S-site As (site 4 of 4) in vanadium tantalum molybdenum sulfide V2TaMoS8 (space group Pmm2) (1 out of 16) was studied in r2SCAN+D3(BJ), where its lattice parameter a equals 3.259 Å, its unit-cell parameter b equals 11.95 Å, its length of lattice vector c equals 5.651 Å, its ⟨d⟩ from the doped site to its 3 NNs equals 2.422 Å and its relative change in volume per atom equals 1.537 %.
Within r2SCAN, the (110) surface of TiIrCoAl (space group P4mm) (10.6 Å film) is found to have a mean nearest-neighbor separation of 2.486 Å, a slab thickness d between the centres of the outermost atoms of 8.764 Å and a separation of the closest pair of atoms of 2.299 Å.
Cu-site Pb in Cu2HgSiSe4 (space group Pmn2_1) (1 out of 8) was studied in HSE06, where its theoretical largest Eg near the Fermi energy equals 0.908 eV and its theoretical gap between the highest occupied and lowest unoccupied levels equals 0.000 eV.
Within r2SCAN, a neutral missing Si atom in LaRu2SiAs (space group I4mm) (pure-element reservoirs, 25-atom supercell) is found to have a formation enthalpy of 4.38 eV.